compound	system	functional	remark	result
amorphous HfO2 between TiN(001) electrodes	added F atom (bonded to 1 Ti at 2.03 Å and 2 Hf at 2.10 to 2.24 Å; 1.7 Å into the amorphous HfO2 from the electrode's outer plane) at interstitial F (1.7 Å into the amorphous HfO2 from the electrode's outer plane) in a stack	LAK ΔSCF on r2SCAN geometries	atoms' shifts narrowly missed their lab check; one small model of the interface; the stack has a lower, rebuilt form; includes a wider rearrangement of the stack; atoms move off their sites; the oxide's binding energies are probably too high	F 1s BE (vs. E$_{F}$, calibrated to one measured line) 686.57 eV
hydroxylated monoclinic ($\bar{1}$11) HfO$_{2}$ with surface densities of 2.3 × 10¹⁴ cm⁻² terminal OH, 2.3 × 10¹⁴ cm⁻² bridging OH and 2.3 × 10¹⁴ cm⁻² H$_{2}$O	F atom (bonded to Mo; one of 2 alike) of intact adsorbed MoF6, surface coverage 0.76 nm⁻²	PBEsol ΔSCF on r2SCAN+rVV10 geometries	its lab check passed, but had no case like this; a bond of the surface opens; less sure, as electrons probably drifted into a level that the hole pulls down	F 1s binding energy (referenced to the vacuum level of the adsorbate-free surface, calibrated to one measured line) 689.61 eV
AlN(0001) surface with three F atoms per four surface Al atoms	surface F atom (bonded to Al; level with the adsorbate-free surface's top heavy atom; one of 5 alike) beside intact adsorbed SiCl4, surface coverage 1.00 nm⁻²	HSE06 ΔSCF on r2SCAN+rVV10 geometries	its lab check passed, but had no case like this; the slab has an unscreened polarization field; the slab's own field lowers the top's lines by roughly 0.55 eV against the substrate's; at best metastable, as a reacted form is lower; a bond of the surface opens	F 1s binding energy (referenced to the vacuum level of the adsorbate-free surface, calibrated to one measured line) 689.93 eV
pristine hexagonal La$_{2}$O$_{3}$(0001)	F atom (bonded to 3 La of the surface) of reacted ClF3 (split into ClF (on La) and 2 × F (on La)), surface coverage 0.83 nm⁻²	HSE06 ΔSCF on r2SCAN+rVV10 geometries	its lab check passed, but had no case like this; other products may be lower; a little less sure, as it converged slowly	F 1s binding energy (referenced to the vacuum level of the adsorbate-free surface, calibrated to one measured line) 688.03 eV